Calculated properties

r2SCAN+rVV10 gives AlEt3 adsorbed on hydroxylated α-Al2O3(0001), with 15.3 bridging OH per nm² (coverage 0.73 per nm², intact) a deformation energy of the surface of 0.38 eV, a deformation energy of the adsorbate of 0.77 eV, an interaction energy of the deformed adsorbate and surface of -2.97 eV and a nonlocal dispersion term of the adsorption energy of -0.58 eV.
r2SCAN+rVV10 gives 2,3-dimethyl-1,3-butadiene adsorbed on α-cristobalite SiO2(101) with 4.9 single silanols per nm² (coverage 0.61 per nm², intact) a deformation energy of the surface of 0.08 eV, a deformation energy of the adsorbate of 0.01 eV, an interaction energy of the deformed adsorbate and surface of -0.70 eV and a nonlocal dispersion term of the adsorption energy of -0.30 eV.
r2SCAN+rVV10 gives MeOH adsorbed on diamond(100)-(2×1), with one H on each dimer atom (coverage 0.99 per nm², intact) a deformation energy of the surface of 0.00 eV, a deformation energy of the adsorbate of 0.00 eV, an interaction energy of the deformed adsorbate and surface of -0.22 eV, a nonlocal dispersion term of the adsorption energy of -0.14 eV, a zero-point energy change on adsorption of 0.02 eV and a highest harmonic wavenumber of the adsorbate of 3780 cm-1.
r2SCAN+rVV10 predicts that CO over Ru(0001) partly covered by a (2×2) O adlayer of one-quarter monolayer in hcp threefold hollows (coverage 0.99 per nm², intact) has a deformation energy of the surface of 0.11 eV, a deformation energy of the adsorbate of 0.03 eV, an interaction energy of the deformed adsorbate and surface of -2.33 eV, a nonlocal dispersion term of the adsorption energy of -0.18 eV, a zero-point energy change on adsorption of 0.08 eV and a highest harmonic wavenumber of the adsorbate of 2028 cm-1.
r2SCAN+rVV10 predicts that SiF$_4$ on clean amorphous InGaZnO$_4$ (coverage 0.86 per nm², intact) (remark: one small patch, and a learned potential made the glass) has a deformation energy of the surface of 1.14 eV, a deformation energy of the adsorbate of 4.21 eV, an interaction energy of the deformed adsorbate and surface of -7.37 eV, a nonlocal dispersion term of the adsorption energy of -0.39 eV, a zero-point energy change on adsorption of 0.03 eV and a highest harmonic wavenumber of the adsorbate of 877 cm-1.
r2SCAN+rVV10 predicts that SiMe3(NMe2) adsorbed on Si(100)-(2×1), with one H on each dimer atom (coverage 0.85 per nm², intact) has a deformation energy of the surface of 0.00 eV, a deformation energy of the adsorbate of 0.03 eV, an interaction energy of the deformed adsorbate and surface of -0.47 eV and a nonlocal dispersion term of the adsorption energy of -0.35 eV.
r2SCAN+rVV10 predicts that HF/β-Si$_3$N$_4$(0001) with 6.0 nm⁻² Si–H and 6.0 nm⁻² NH (coverage 0.67 per nm², intact) has a deformation energy of the surface of 0.09 eV, a deformation energy of the adsorbate of 0.12 eV, an interaction energy of the deformed adsorbate and surface of -0.73 eV, a nonlocal dispersion term of the adsorption energy of -0.11 eV, a zero-point energy change on adsorption of 0.08 eV and a highest harmonic wavenumber of the adsorbate of 2708 cm-1.
r2SCAN+rVV10 predicts that SiMe3(OMe) adsorbed on bare α-MoO3(010) (coverage 0.77 per nm², intact) (remark: at best metastable, as a reacted form is lower in r2SCAN+rVV10) has a deformation energy of the surface of 0.03 eV, a deformation energy of the adsorbate of 0.01 eV, an interaction energy of the deformed adsorbate and surface of -0.40 eV and a nonlocal dispersion term of the adsorption energy of -0.30 eV.
r2SCAN+rVV10 gives CoCp(CO)2 adsorbed on bare monoclinic HfO2(-111) (coverage 0.76 per nm², intact) a deformation energy of the surface of 1.83 eV, a deformation energy of the adsorbate of 2.14 eV, an interaction energy of the deformed adsorbate and surface of -5.59 eV and a nonlocal dispersion term of the adsorption energy of -0.66 eV.
r2SCAN+rVV10 gives SiH$_4$ on unpassivated ZrN(100) (coverage 0.73 per nm², intact) (remark: the program warned about an electronic state) a deformation energy of the surface of 0.30 eV, a deformation energy of the adsorbate of 4.58 eV, an interaction energy of the deformed adsorbate and surface of -6.13 eV, a nonlocal dispersion term of the adsorption energy of -0.26 eV, a zero-point energy change on adsorption of 0.02 eV and a highest harmonic wavenumber of the adsorbate of 1710 cm-1.
r2SCAN+rVV10 gives (2,4-dimethylpentadienyl)(ethylcyclopentadienyl)ruthenium adsorbed on bare β-Mo2N(001) (coverage 0.69 per nm², intact) (remark: partly dissociated, with a bond stretched by over 18%; the surface is metastable, as it has a lower form) a deformation energy of the surface of 1.94 eV, a deformation energy of the adsorbate of 6.73 eV, an interaction energy of the deformed adsorbate and surface of -11.74 eV and a nonlocal dispersion term of the adsorption energy of -1.47 eV.
r2SCAN+rVV10 predicts that OH adsorbed on bare TiN(111), ending in Ti (coverage 1.08 per nm², intact) (remark: the slab's magnetism is unchecked; the slab's magnetism is probably much exaggerated; at best metastable, as a reacted form is lower in r2SCAN+rVV10) has a deformation energy of the surface of 0.03 eV, a deformation energy of the adsorbate of 0.01 eV, an interaction energy of the deformed adsorbate and surface of -5.72 eV, a nonlocal dispersion term of the adsorption energy of -0.12 eV, a zero-point energy change on adsorption of 0.14 eV and a highest harmonic wavenumber of the adsorbate of 3819 cm-1.
r2SCAN+rVV10 predicts that Si$_2$H$_6$ adsorbed on the clean NiSi(010) surface, indexed in the Pnma setting with b shortest (coverage 0.89 per nm², intact) (remark: the thin slab distorts; the surface is metastable, as it has a lower form; at best metastable, as a reacted form is lower in r2SCAN+rVV10) has a deformation energy of the surface of 0.80 eV, a deformation energy of the adsorbate of 2.48 eV, an interaction energy of the deformed adsorbate and surface of -5.18 eV and a nonlocal dispersion term of the adsorption energy of -0.39 eV.
r2SCAN+rVV10 gives PH$_3$ adsorbed on hydroxylated wurtzite ZnO(0001) with 5.6 bridging OH per nm² (coverage 0.92 per nm², intact) (remark: the slab has an unscreened polarization field; a bond of the surface opens) a deformation energy of the surface of 0.45 eV, a deformation energy of the adsorbate of 0.05 eV, an interaction energy of the deformed adsorbate and surface of -0.99 eV, a nonlocal dispersion term of the adsorption energy of -0.19 eV, a zero-point energy change on adsorption of 0.09 eV and a highest harmonic wavenumber of the adsorbate of 2483 cm-1.
r2SCAN+rVV10 predicts that atomic H adsorbed on Ge(100)-(2×1), with one OH and one H on each dimer, and every OH on the same side of the row (coverage 0.78 per nm²) (remark: at best metastable, as a reacted form is lower in r2SCAN+rVV10; a bond of the surface opens) has a deformation energy of the surface of 1.95 eV, an interaction energy of the deformed adsorbate and surface of -3.45 eV, a nonlocal dispersion term of the adsorption energy of -0.04 eV, a zero-point energy change on adsorption of 0.20 eV and a highest harmonic wavenumber of the adsorbate of 2048 cm-1.
r2SCAN+rVV10 predicts that SiH$_3$ on a distorted clean cubic TaN(100) surface (coverage 0.65 per nm², intact) (remark: the thin slab distorts; the surface is metastable, as it has a lower form; at best metastable, as a reacted form is lower in r2SCAN+rVV10) has a deformation energy of the surface of 0.51 eV, a deformation energy of the adsorbate of 0.45 eV, an interaction energy of the deformed adsorbate and surface of -3.93 eV, a nonlocal dispersion term of the adsorption energy of -0.22 eV, a zero-point energy change on adsorption of 0.11 eV and a highest harmonic wavenumber of the adsorbate of 2144 cm-1.
r2SCAN+rVV10 gives atomic hydrogen on the bare Nb(110) surface (coverage 0.81 per nm²) a deformation energy of the surface of 0.04 eV, an interaction energy of the deformed adsorbate and surface of -3.42 eV, a nonlocal dispersion term of the adsorption energy of -0.03 eV, a zero-point energy change on adsorption of 0.18 eV and a highest harmonic wavenumber of the adsorbate of 1006 cm-1.
r2SCAN+rVV10 predicts that PCl$_3$/anatase-TiO$_2$(101), clean surface (coverage 0.86 per nm², intact) (remark: at best metastable, as a reacted form is lower in r2SCAN+rVV10) has a deformation energy of the surface of 0.04 eV, a deformation energy of the adsorbate of 0.02 eV, an interaction energy of the deformed adsorbate and surface of -0.79 eV, a nonlocal dispersion term of the adsorption energy of -0.35 eV, a zero-point energy change on adsorption of 0.02 eV and a highest harmonic wavenumber of the adsorbate of 507 cm-1.
r2SCAN+rVV10 predicts that benzene adsorbed on bare CoSi2(111), ending in a Si-Co-Si trilayer (coverage 0.91 per nm², intact) has a deformation energy of the surface of 1.09 eV, a deformation energy of the adsorbate of 3.67 eV, an interaction energy of the deformed adsorbate and surface of -5.81 eV and a nonlocal dispersion term of the adsorption energy of -0.63 eV.
r2SCAN+rVV10 gives WCl$_6$ adsorbate on the clean (110) surface of molybdenum (coverage 0.89 per nm², intact) (remark: at best metastable, as a reacted form is lower in r2SCAN+rVV10) a deformation energy of the surface of 0.13 eV, a deformation energy of the adsorbate of 1.52 eV, an interaction energy of the deformed adsorbate and surface of -5.92 eV and a nonlocal dispersion term of the adsorption energy of -0.70 eV.